PW6B95-D3(BJ)//ωB97X-D3(BJ) gives the gas-phase reaction SiH2F2 + H2 → SiH3F + HF (remark: the same calculation in ωB97M-V missed its lab check on activation energies) an enthalpy barrier at 298 K with respect to the free reactants on the singlet potential energy surface of 239.6 kJ mol⁻¹.
HISS gives Zn-site W with added H close to the a-Al2O3/a-InGaZn4O7 interface (0.0 Å into the amorphous Al2O3 from interface 1) (remark: one site in one model; the passivant doesn't stay bonded at the defect; its depth differs with its charge; not checked against measurements) a passivation reaction energy referenced to H2 molecules, with the Fermi level at mid-gap of amorphous InGaZn4O7 (negative = exothermic) of -1.04 eV.